When Cu2ZnPbSe4 in I-4, tetragonal is calculated with PBEsol, the mean atomic volume is 23.4 A^3/atom. We ran r²SCAN on Ba2BiTaO6 in R-3 (-2% biaxial strain in the (10-10) plane) and found that its mean atomic volume is 15.4 A^3/atom. We ran PET-OMat-S (machine-learned potential) on Ti2GaN in R-3m, rhombohedral and found that its mean atomic volume is 13.2 A^3/atom. When SnPb4SeTe4 in C2/m (+1% uniaxial strain along [001]) is calculated with PBEsol, the mean atomic volume is 32.0 A^3/atom. We ran HSE06 on ordered Hf0.5Zr0.5GeO4 in Cm, monoclinic and found that its mean atomic volume is 12.2 A^3/atom. We ran r²SCAN on RbNaZnSe2 in I-4m2, tetragonal and found that its mean atomic volume is 27.0 A^3/atom. When In5Ga2P5As2 in R3m (at 1 GPa) is calculated with HSE06, the mean atomic volume is 24.6 A^3/atom. We ran PBEsol on Cu2HgSnSeSTe2 in P1 and found that its mean atomic volume is 25.8 A^3/atom.